Computed values

reaction P2* → 2 P* on Al-terminated θ-CuAl2(001) / harmonic transition-state theory on r2SCAN+rVV10//rev-vdW-DF2 (remark: the same calculation in rev-vdW-DF2 missed its lab check on barriers) / log10 of the backward rate constant in site⁻¹ s⁻¹ at 300 °C and unit coverages: -0.2
gaseous GeH3(OMe), name: methoxygermane / r2SCAN-D4//ωB97X-D3(BJ) (remark: not checked against measurements) / ionization energy without geometry relaxation: 9.82 eV / adiabatic ionisation potential (AIP): 9.33 eV
SnO2 (P42/mnm) with Br on 3.12% of the O sites (1.7×10²¹ cm⁻³), periodic array of neutral dopants, at the undoped r2SCAN lattice, site symmetry m, no spin-orbit coupling / TASK on r2SCAN geometries (remark: not checked against measurements) / calculated band gap of the pristine host: 2.658 eV
O vacancy at the 180° domain wall on (10-10) in wurtzite ZnO, the zigzag inversion boundary IDB*, charge +2, one defect per 101 Å² of wall / HSE06 on r2SCAN+rVV10 geometries (remark: not checked against measurements; uncorrected for its images' field, which can attract the wall) / defect–domain-wall binding energy (positive = attractive): 0.247 eV / magnitude of ΔE between the domains on either side of the wall: 0.001 eV